Compound & Symmetry & Case & Theory & Remark & Result & measured \\
\hline
monoclinic CuCrBr4 & P2/m, No. 10 & - & vdW-DF2 & - & magnetization M 0.50 μB/atom & - \\
trigonal SnSTe & P3m1, No. 156 & Bi replacing Te (site 2 of 2), 1 of 8 replaced & r2SCAN+D3(BJ) & - & ΔE_sub 0.40 eV & - \\
KMnP & P4/nmm & (100) surface, 5.7 Å film & DFT (PBE) & not the ground state; doubtful & near-Fermi-level density of states (DOS, window half-width ≈ 0.2 eV) 0.475 states/eV per atom; spin polarization around the Fermi energy -23.24 % & - \\
orthorhombic TiWSi4 & F222, No. 22 & neutral Si vacancy (next to 9 Si, 3 Ti and 2 W), 36-atom simulation cell & DFT (PBEsol) & - & average outward breathing displacement of the defect's nearest neighbours -0.045 angstrom; maximum host-atom displacement 0.162 angstrom & - \\
ZrTi2O & Cmmm & W substituting for Zr (14-fold site), 25% W & DFT-LDA & - & near-Fermi-level density of states (DOS, window half-width ≈ 0.4 eV) 0.820 states/eV per atom & - \\
CoPt & P2/m & (001) surface, 12.9 Å film & DFT (PBEsol) & - & magnetization M 1.09 μB/atom & - \\
tetragonal Sc3InAlN5 (110) surface & I4mm, No. 107 & 6.7 Å thick film & PET-OMat-S (machine-learned potential) & - & surface formation energy 0.91 J/m² & - \\
BaPbAlTaO6 & F-43m & - & revPBE & - & volume per atom 12.9 Å³/atom & - \\
trigonal TiPtSe4 & P-3m1, No. 164 & neutral Ti vacancy, 24-atom supercell, elemental reference states & MACE-MPA-0 (machine-learned potential) & doubtful: it includes the strain energy of another functional's geometry & formation enthalpy 4.17 eV & - \\
GeSe2 & I-42d & (110) surface, 15.0 Å film & hybrid DFT (HSE06) & - & IP 6.81 eV & - \\
IrPtGe2 & Pmc21 & - & DFT (PBEsol) & - & near-Fermi-level density of states (DOS, window half-width ≈ 0.2 eV) 0.164 states/eV per atom & - \\
delta-tungsten mononitride (11-20) surface & - & 8.6 Å thick film & SCAN & - & near-Fermi-level density of states (DOS, window half-width ≈ 0.2 eV) 0.499 states/eV per atom & - \\
tetragonal Cd2Al5 & I4/mmm, No. 139 & Ag replacing Cd, 1 of 10 replaced & DFT (r2SCAN) & doubtful: it includes the strain energy of another functional's geometry & ΔE_sub -0.33 eV & - \\
rhombohedral zinc silicon nitride (ZnSiN2) & R3m, No. 160 & (11-20) facet, 7.6 Å thick film & DFT-LDA & - & surface formation energy 1.49 J/m² & - \\
cubic HgMnO3 & Pm-3m, No. 221 & - & PBEsol+U & doubtful & near-Fermi-level density of states (DOS, window half-width ≈ 0.4 eV) 0.351 states/eV per atom; spin polarization around the Fermi energy 20.43 % & - \\
trigonal SnGe2Se2Te & P3m1, No. 156 & Ga replacing Sn, 1 of 4 replaced & DFT (PBE) & - & ΔE_sub 0.15 eV & - \\
tetragonal LaNiBN (100) surface & P4/nmm, No. 129 & 3.7 Å thick film & SevenNet-l3i5 (machine-learned potential) & - & surface formation energy 1.19 J/m² & - \\
rutile VO2 & P42/mnm & - & DFT (PBE) & - & magnetization M 0.33 μB/atom & - \\
rhombohedral Ga4PbSi & R3m, No. 160 & - & DFT (PBEsol) & - & lattice parameter a 3.923 angstrom; c-axis length 28.03 angstrom & - \\
hcp yttrium (10-11) surface & - & 10.9 Å thick film & WC & - & near-Fermi-level density of states (DOS, window half-width ≈ 0.2 eV) 2.127 states/eV per atom & - \\
Fe2P-type Pt2Ge & P-62m, No. 189 & - & DFT-LDA & - & volume per atom 15.0 Å³/atom & - \\
epsilon-Ag3Sn & Pmmn & (100) surface, 9.6 Å film & WC & - & near-Fermi-level density of states (DOS, window half-width ≈ 0.2 eV) 0.268 states/eV per atom & - \\
WMoS2Se2 & Cm & - & r2SCAN+D3(BJ) & - & average spacing between neighboring layers 6.318 angstrom & - \\
orthorhombic CrWB2 (010) surface & Amm2, No. 38 & 4.5 Å thick film & DFT (PBE) & doubtful & WF 4.52 eV & - \\
monoclinic BaNi2As2 (001) surface & C2/m, No. 12 & 3.9 Å thick film & DFT (r2SCAN) & - & WF 4.48 eV & - \\
tetragonal hafnium(IV) silicate (HfSiO4) & I-4m2, No. 119 & - & DFT (PBEsol) & - & mean electronic dielectric constant ε∞ 3.891; zero-frequency electronic refractive index (directional average) 1.973; birefringence (ne − no) 0.040 & HfSiO4 (phase not stated): electronic permittivity = 3.8 \\
cubic MnPd & Pm-3m, No. 221 & neutral Pd vacancy, 32-atom simulation cell & DFT-LDA & - & average outward breathing displacement of the defect's nearest neighbours -0.148 angstrom; maximum host-atom displacement 0.148 angstrom & - \\
tetragonal caesium lead bromide (CsPbBr3) & I4/mcm, No. 140 & (100) facet, 4.2 Å thick film & DFT (PBE) & - & mean NN distance 3.080 angstrom; film thickness (nucleus to nucleus) 2.652 angstrom; smallest interatomic separation 2.895 angstrom & - \\
1T-stannic sulfide & - & 2D slab, 2-layer-thick film & optB88-vdW & - & electron affinity (EA) 5.39 eV & SnS2 (P-3m1): electron affinity = 4.16 eV (single crystal, 300 K, slight surface contamination, possible band bending, XPS and IPES) \\
rutile ruthenia (001) surface & - & 6.2 Å thick film & optB88-vdW & - & computed E_gap 0.00 eV & bulk RuO2 (rutile, P42/mnm): band gap = 0 eV (metallic, no gap) \\
cubic red copper oxide (Cu2O) & Pn-3m, No. 224 & - & hybrid DFT (HSE06) & - & computed largest Eg near the Fermi energy 2.119 eV; computed energy gap between occupied and unoccupied states 2.119 eV & band gap = 2.1 eV (direct) \\
trigonal CaMg2Bi2 (11-20) surface & P-3m1, No. 164 & 9.6 Å thick film & DFT (r2SCAN) & - & electron affinity (EA) 3.29 eV & - \\